[PBEsol+SOC] K2NaUCl6 (potassium sodium uranium chloride) (Fm-3m, #225): magnetic moment = 0.3 μB/atom
[DFT (PBEsol)] CaMo2O4 (calcium molybdenum oxide) (Imma, #74), Cr_Mo, sublattice concentration 1/8: substitution energy = -1.2 eV
[DFT (r2SCAN)] SrMg2Cu2Sn2 (R-3m), (10-11) surface, 11.5 Å film: γ_surf = 1.2 J m⁻²
[N12] Ir2P3N (P21): mean atomic volume = 13 Å3/atom